First-principles data

formula, space group, case, method, energy of hydrolysis to H2S [eV per H₂O]
AlLiS4Si, I-4, anion: S, r2SCAN, -1.23